Formula	Symmetry	Theory	Remark	Result
Fe2Co3Ge	P-3m1	r2SCAN	-	maximum phonon frequency 311 1/cm; ⟨ω_ph⟩ 218 1/cm; Θ_D from the first moment of the phonon DOS 418 K; largest phonon DOS gap 0 1/cm; E_ZPE 40.5 meV atom⁻¹; specific heat capacity at constant volume c_V (T = 298 K) 0.377 J/g·K
monoclinic strontium calcium aluminum phosphide (Sr2CaAl2P4)	C2/m, No. 12	r2SCAN	-	maximum phonon frequency 478 1/cm; zone-center wavenumber ν_LO of the highest longitudinal mode 477 1/cm; ⟨ω_ph⟩ 217 1/cm; Θ_D from the first moment of the phonon DOS 416 K; largest phonon DOS gap 25 1/cm; E_ZPE 40.3 meV atom⁻¹
orthorhombic LiGe2N3	Cmc21, No. 36	r2SCAN	-	maximum phonon frequency 957 1/cm; zone-center wavenumber ν_LO of the highest longitudinal mode 957 1/cm; ⟨ω_ph⟩ 458 1/cm; Θ_D from the first moment of the phonon DOS 879 K; largest phonon DOS gap 94 1/cm; E_ZPE 85.2 meV atom⁻¹
triclinic titanium vanadium oxide (TiV3O8)	P1, No. 1	r²SCAN+U	-	maximum phonon frequency 953 1/cm; zone-center wavenumber ν_LO of the highest longitudinal mode 946 1/cm; ⟨ω_ph⟩ 404 1/cm; Θ_D from the first moment of the phonon DOS 774 K; largest phonon DOS gap 11 1/cm; E_ZPE 75.0 meV atom⁻¹
trigonal Ce2(CN2)N2	P-3m1, No. 164	r2SCAN	-	maximum phonon frequency 2165 1/cm; zone-center wavenumber ν_LO of the highest longitudinal mode 2165 1/cm; ⟨ω_ph⟩ 434 1/cm; Θ_D from the first moment of the phonon DOS 833 K; largest phonon DOS gap 689 1/cm; E_ZPE 80.7 meV atom⁻¹
monoclinic indium fluoride (InF4)	C2/m, No. 12	r²SCAN+rVV10	-	maximum phonon frequency 993 1/cm; ⟨ω_ph⟩ 270 1/cm; Θ_D from the first moment of the phonon DOS 518 K; largest phonon DOS gap 482 1/cm; E_ZPE 50.3 meV atom⁻¹; specific heat capacity at constant volume c_V (T = 298 K) 0.549 J/g·K
orthorhombic calcium niobium tungsten nitride (Ca2NbWN5)	Cmc21, No. 36	r2SCAN	-	maximum phonon frequency 961 1/cm; ⟨ω_ph⟩ 375 1/cm; Θ_D from the first moment of the phonon DOS 719 K; largest phonon DOS gap 61 1/cm; E_ZPE 69.7 meV atom⁻¹; specific heat capacity at constant volume c_V (T = 298 K) 0.394 J/g·K
monoclinic calcium niobium fluoride (CaNbF7)	P21/m, No. 11	r2SCAN	-	maximum phonon frequency 701 1/cm; zone-center wavenumber ν_LO of the highest longitudinal mode 701 1/cm; ⟨ω_ph⟩ 302 1/cm; Θ_D from the first moment of the phonon DOS 579 K; largest phonon DOS gap 11 1/cm; E_ZPE 56.1 meV atom⁻¹
tetragonal sodium gadolinium oxide (NaGdO2)	I41/amd, No. 141	r2SCAN	-	maximum phonon frequency 572 1/cm; zone-center wavenumber ν_LO of the highest longitudinal mode 551 1/cm; ⟨ω_ph⟩ 266 1/cm; Θ_D from the first moment of the phonon DOS 511 K; largest phonon DOS gap 0 1/cm; E_ZPE 49.5 meV atom⁻¹
orthorhombic strontium copper iron oxide (Sr3CuFe2O8)	Pmm2, No. 25	r²SCAN+U	may be too low, without LO-TO splitting	maximum phonon frequency 611 1/cm
monoclinic zinc beryllium selenide (ZnBe2Se3)	Cc, No. 9	r2SCAN	-	maximum phonon frequency 549 1/cm; zone-center wavenumber ν_LO of the highest longitudinal mode 541 1/cm; ⟨ω_ph⟩ 263 1/cm; Θ_D from the first moment of the phonon DOS 505 K; largest phonon DOS gap 177 1/cm; E_ZPE 48.9 meV atom⁻¹
Ti5Ge3O	P63/mcm	r2SCAN	-	maximum phonon frequency 514 1/cm; ⟨ω_ph⟩ 239 1/cm; Θ_D from the first moment of the phonon DOS 459 K; largest phonon DOS gap 0 1/cm; E_ZPE 44.5 meV atom⁻¹; specific heat capacity at constant volume c_V (T = 298 K) 0.421 J/g·K
orthorhombic lanthanum yttrium selenide (LaYSe3)	Pnma, No. 62	r²SCAN+rVV10	-	maximum phonon frequency 237 1/cm; zone-center wavenumber ν_LO of the highest longitudinal mode 237 1/cm; ⟨ω_ph⟩ 131 1/cm; Θ_D from the first moment of the phonon DOS 251 K; largest phonon DOS gap 0 1/cm; E_ZPE 24.4 meV atom⁻¹
triclinic Ba(PF6)F	P-1, No. 2	r2SCAN	-	maximum phonon frequency 918 1/cm; zone-center wavenumber ν_LO of the highest longitudinal mode 915 1/cm; ⟨ω_ph⟩ 363 1/cm; Θ_D from the first moment of the phonon DOS 696 K; largest phonon DOS gap 148 1/cm; E_ZPE 67.4 meV atom⁻¹
AgCrHfS4	Imma	r2SCAN	-	maximum phonon frequency 381 1/cm; ⟨ω_ph⟩ 208 1/cm; Θ_D from the first moment of the phonon DOS 399 K; largest phonon DOS gap 0 1/cm; E_ZPE 38.7 meV atom⁻¹; specific heat capacity at constant volume c_V (T = 298 K) 0.339 J/g·K
Sr4BiSbO	I4mm	r²SCAN+rVV10	-	maximum phonon frequency 390 1/cm; zone-center wavenumber ν_LO of the highest longitudinal mode 333 1/cm; ⟨ω_ph⟩ 128 1/cm; Θ_D from the first moment of the phonon DOS 246 K; largest phonon DOS gap 20 1/cm; E_ZPE 23.9 meV atom⁻¹
monoclinic rubidium silver sulfide (RbAg3S2)	C2/m, No. 12	r2SCAN	-	maximum phonon frequency 275 1/cm; ⟨ω_ph⟩ 116 1/cm; Θ_D from the first moment of the phonon DOS 222 K; largest phonon DOS gap 37 1/cm; E_ZPE 21.5 meV atom⁻¹; specific heat capacity at constant volume c_V (T = 298 K) 0.305 J/g·K
rhombohedral barium tungsten rhenium oxide (Ba8W3Re2O24)	R-3m, No. 166	r2SCAN	has imaginary modes; may be too low, without LO-TO splitting	maximum phonon frequency 932 1/cm
orthorhombic barium thulium sulfide (BaTm2S4)	Pnma, No. 62	r²SCAN+rVV10	-	maximum phonon frequency 337 1/cm; zone-center wavenumber ν_LO of the highest longitudinal mode 337 1/cm; ⟨ω_ph⟩ 177 1/cm; Θ_D from the first moment of the phonon DOS 339 K; largest phonon DOS gap 0 1/cm; E_ZPE 32.9 meV atom⁻¹
orthorhombic SnSe2 (tin diselenide)	Ibam, No. 72	r²SCAN+rVV10	-	maximum phonon frequency 277 1/cm
orthorhombic samarium manganite	-	r²SCAN+U	-	maximum phonon frequency 658 1/cm; zone-center wavenumber ν_LO of the highest longitudinal mode 658 1/cm; ⟨ω_ph⟩ 329 1/cm; Θ_D from the first moment of the phonon DOS 631 K; largest phonon DOS gap 0 1/cm; E_ZPE 61.2 meV atom⁻¹
orthorhombic RhO(OH) (rhodium oxyhydroxide)	Pmn21, No. 31	r2SCAN	-	maximum phonon frequency 2164 1/cm; zone-center wavenumber ν_LO of the highest longitudinal mode 2164 1/cm; ⟨ω_ph⟩ 712 1/cm; Θ_D from the first moment of the phonon DOS 1366 K; largest phonon DOS gap 629 1/cm; E_ZPE 132.4 meV atom⁻¹
Zn4MnSe4S	Imm2	r2SCAN	-	maximum phonon frequency 315 1/cm; zone-center wavenumber ν_LO of the highest longitudinal mode 313 1/cm; ⟨ω_ph⟩ 164 1/cm; Θ_D from the first moment of the phonon DOS 314 K; largest phonon DOS gap 38 1/cm; E_ZPE 30.5 meV atom⁻¹
orthorhombic cesium erbium zinc telluride (CsErZnTe3)	Cmcm, No. 63	r²SCAN+rVV10	-	maximum phonon frequency 199 1/cm; zone-center wavenumber ν_LO of the highest longitudinal mode 199 1/cm; ⟨ω_ph⟩ 96 1/cm; Θ_D from the first moment of the phonon DOS 185 K; largest phonon DOS gap 0 1/cm; E_ZPE 17.9 meV atom⁻¹
triclinic NaI·2H2O	P-1, No. 2	r²SCAN+rVV10	-	maximum phonon frequency 3657 1/cm; zone-center wavenumber ν_LO of the highest longitudinal mode 3657 1/cm; ⟨ω_ph⟩ 930 1/cm; Θ_D from the first moment of the phonon DOS 1783 K; largest phonon DOS gap 1876 1/cm; E_ZPE 172.9 meV atom⁻¹
rhombohedral yttrium scandium oxide (Y3ScO6)	R-3, No. 148	r2SCAN	-	maximum phonon frequency 658 1/cm; zone-center wavenumber ν_LO of the highest longitudinal mode 652 1/cm; ⟨ω_ph⟩ 334 1/cm; Θ_D from the first moment of the phonon DOS 640 K; largest phonon DOS gap 16 1/cm; E_ZPE 62.1 meV atom⁻¹
monoclinic BaS2 (barium disulfide)	C2/c, No. 15	r²SCAN+rVV10	-	maximum phonon frequency 476 1/cm; ⟨ω_ph⟩ 167 1/cm; Θ_D from the first moment of the phonon DOS 320 K; largest phonon DOS gap 248 1/cm; E_ZPE 31.1 meV atom⁻¹; specific heat capacity at constant volume c_V (T = 298 K) 0.345 J/g·K
orthorhombic barium cadmium sulfide (Ba2CdS3)	Pnma, No. 62	r²SCAN+rVV10	-	maximum phonon frequency 303 1/cm; zone-center wavenumber ν_LO of the highest longitudinal mode 303 1/cm; ⟨ω_ph⟩ 149 1/cm; Θ_D from the first moment of the phonon DOS 285 K; largest phonon DOS gap 0 1/cm; E_ZPE 27.7 meV atom⁻¹
BaPd(PO4)2	R-3	r2SCAN	-	maximum phonon frequency 1122 1/cm; zone-center wavenumber ν_LO of the highest longitudinal mode 1122 1/cm; ⟨ω_ph⟩ 471 1/cm; Θ_D from the first moment of the phonon DOS 903 K; largest phonon DOS gap 266 1/cm; E_ZPE 87.6 meV atom⁻¹
RbNa2NbO4	I-42m	r2SCAN	-	maximum phonon frequency 819 1/cm; ⟨ω_ph⟩ 291 1/cm; Θ_D from the first moment of the phonon DOS 558 K; largest phonon DOS gap 315 1/cm; E_ZPE 54.1 meV atom⁻¹; specific heat capacity at constant volume c_V (T = 298 K) 0.569 J/g·K
Ca2TeF2	I4/mmm	r2SCAN	-	maximum phonon frequency 424 1/cm; zone-center wavenumber ν_LO of the highest longitudinal mode 419 1/cm; ⟨ω_ph⟩ 198 1/cm; Θ_D from the first moment of the phonon DOS 380 K; largest phonon DOS gap 0 1/cm; E_ZPE 36.8 meV atom⁻¹
orthorhombic Ga3PSe3	Pmn21, No. 31	r2SCAN	-	maximum phonon frequency 390 1/cm; zone-center wavenumber ν_LO of the highest longitudinal mode 390 1/cm; ⟨ω_ph⟩ 185 1/cm; Θ_D from the first moment of the phonon DOS 355 K; largest phonon DOS gap 40 1/cm; E_ZPE 34.4 meV atom⁻¹